Calculated properties

1. SnGe2TeS2Se3, sheet: DFT (PBE) (remark: doubtful) work function Φ 5.55 eV
2. TaSnSe$_4$ (tantalum tin selenide), free-standing 2D crystal, strained +1% along both in-plane axes: AM05 work function Φ 5.37 eV
3. ReMoS$_2$Se$_2$, free-standing 2D crystal, strained +1.5% along both in-plane axes: PBE+SOC (remark: doubtful) work function Φ 4.70 eV
4. CrTaSe$_4$ (chromium tantalum selenide), free-standing 2D crystal, uniaxial Δa/a$_0$ = +1.6%, with a the shortest lattice vector: DFT (PBE) work function Φ 5.03 eV
5. HfVS$_4$ (hafnium vanadium sulfide), free-standing 2D crystal, in-plane uniaxial ε = -1.6%, ⊥ shortest lattice translation: DFT (LDA) work function Φ 5.91 eV
6. niobium diselenide, free-standing 2D crystal, in-plane uniaxial ε = +2.4%, ⊥ shortest lattice translation: revPBE work function Φ 5.47 eV
7. cadmium oxide, free-standing 2D crystal: DFT (PBE) work function Φ 4.34 eV
8. MnFeSSe, sheet, +2.4% uniaxial strain in its plane, at right angles to a shortest lattice vector: DFT (PBEsol) (remark: doubtful) work function Φ 4.54 eV